{"compound": "Gd2Mo3O12", "space_group": "C2/c", "expt.": "Gd2Mo3O12 (Pba2): static permittivity 9.5 (298 K, clamped, at 1 kHz)", "method": "r2SCAN, with HSE06's ε∞", "static relative permittivity": 12.0}
{"compound": "(20-25)-oriented rhombohedral Mn6Fe7 surface", "space_group": "R-3m", "method": "r²SCAN", "workfunction [eV]": 4.04}
{"compound": "(100)-oriented defect chalcopyrite mercury gallium sulfide surface", "space_group": "I-4", "method": "r2SCAN+rVV10", "specific surface energy [J m-2]": 0.62}
{"compound": "orthorhombic Hf2ZrGe2", "space_group": "Cmmm", "method": "r²SCAN", "modulus of elasticity in shear [GPa]": 91, "E-modulus [GPa]": 224}
{"compound": "triclinic Zr15SnO32", "space_group": "P1", "method": "r2SCAN0", "V/N [Å³/atom]": 11.1}
{"compound": "triclinic strontium lithium aluminum nitride", "space_group": "P-1", "method": "r²SCAN", "modulus of elasticity in shear [GPa]": 99, "E-modulus [GPa]": 239}
{"compound": "orthorhombic LaGeBi", "space_group": "Cmcm", "method": "r2SCAN+rVV10", "Wulff shape elongation": 1.04, "flatness of the Wulff construction": 1.129, "percentage area of the main crystallographic form in the equilibrium habit [%]": 20, "area-averaged γ of the equilibrium crystal shape (ECS) [J m-2]": 0.87, "formation energy of a 5-nanometer particle [eV atom⁻¹]": -0.650, "Wulff shape sphericity Ψ": 0.96}
{"compound": "tetragonal CuBe2GaS4", "space_group": "I-42m", "method": "r²SCAN", "conduction-band density of states effective mass [mₑ]": 0.58, "hole density-of-states effective mass [mₑ]": 2.43, "closest approach in energy of the next band to the lowest conduction band in the vicinity of the CBM [eV]": 0.11, "effective electron mass mn* in the direction of lowest mass [mₑ]": 0.60, "heaviest principal electron mass [mₑ]": 0.65, "energy of the lowest opposite-spin conduction state above the conduction band minimum [eV]": 0.00}
{"compound": "orthorhombic LiSiON", "space_group": "Pca2_1", "method": "r²SCAN", "V/N [Å³/atom]": 9.8}
{"compound": "Y15ScMo16O48", "space_group": "Cm", "system": "(010) surface", "method": "r2SCAN+U", "remark": "may be polar", "specific surface energy [J m-2]": 1.84}
{"compound": "orthorhombic Sc2CoSn6", "space_group": "Cmmm", "method": "r2SCAN+rVV10", "theoretical density [g/cm³]": 7.23, "E_hull (compound itself excluded from the hull) [meV atom⁻¹]": 12, "E_coh [eV atom⁻¹]": 4.14, "density of states at the Fermi level [per eV per atom]": 0.43}
{"compound": "tetragonal ScMo2O6", "space_group": "P4_2/mnm", "method": "r²SCAN", "modulus of elasticity in shear [GPa]": 94, "E-modulus [GPa]": 249}
{"compound": "monoclinic lithium magnesium germanate", "space_group": "Pc", "method": "r²SCAN", "bulk modulus B0 [GPa]": 86}
{"compound": "Ba4Sn2O", "space_group": "P21/m", "system": "(110) surface", "method": "RPBE", "RPBE adsorption energy of N [eV]": 0.01}
{"compound": "monoclinic Mg4O(AsO4)2", "space_group": "P2_1/c", "method": "r²SCAN", "magnetic moment per atom [μB per atom]": 0.00}
{"compound": "monoclinic LaWBO6", "space_group": "P2_1", "method": "HSE", "calculated lowest direct bandgap [eV]": 5.74, "bandgap calculated with spin–orbit coupling (SOC) [eV]": 5.38}
{"compound": "rhombohedral Y2SeS", "space_group": "R3m", "method": "r²SCAN", "bulk modulus B0 [GPa]": 89}
{"compound": "(11-24)-oriented hexagonal TiVB4 surface", "space_group": "P6/mmm", "method": "r²SCAN", "specific surface energy [J m-2]": 2.85}
{"compound": "hexagonal GaZr4N3", "space_group": "P6_3/mmc", "method": "GGA-PBEsol", "formation energy [eV atom⁻¹]": -1.62}
{"compound": "trigonal ThZrRe4", "space_group": "P-3m1", "system": "non-spin-polarized", "method": "r²SCAN", "V/N [Å³/atom]": 18.5}
{"compound": "Nb3Au", "space_group": "Pm-3n", "system": "(211) surface", "method": "r2SCAN+rVV10", "workfunction [eV]": 4.13}
{"compound": "orthorhombic TiWNi6", "space_group": "Pmm2", "method": "r²SCAN", "bulk modulus B0 [GPa]": 241}
{"compound": "hexagonal InAlO3", "space_group": "P6_3/mmc", "method": "HSE", "V/N [Å³/atom]": 10.8}
{"compound": "tetragonal TaNi3Ir4", "space_group": "I4/mmm", "method": "r²SCAN", "theoretical density [g/cm³]": 17.56, "E_hull (compound itself excluded from the hull) [meV atom⁻¹]": 139, "E_coh [eV atom⁻¹]": 6.54, "density of states at the Fermi level [per eV per atom]": 0.96}